[hybrid DFT (HSE06)] Ba3CaIr2Ag2N2 (Fmmm): density of states within about 0.4 eV of the Fermi energy = 0.340 states/eV per atom, maximum phonon frequency at Γ (simulation cell) = 826.4 1/cm, alloy formation enthalpy from the P4/mmm parent compounds Ba₂IrAgN and Ca₂IrAgN = 41.95 meV atom⁻¹
[DFT-PBEsol] K₃F₂Br (Immm): Hill shear modulus = 10.87 GPa, E_VRH = 28.01 GPa, VRH Poisson's ratio = 0.289, speed of sound (longitudinal, polycrystalline) = 3.739 km s⁻¹, polycrystalline shear wave velocity = 2.037 km s⁻¹